When gaseous CrCl3 is calculated with PBE0-D3(BJ), the Cr-Cl bond length (central atom to ligand) is 2.120 Å, the IAO net atomic charge on the central chromium atom is 1.19 e and the net atomic charge of the central chromium atom by Bader partitioning is 1.55 e.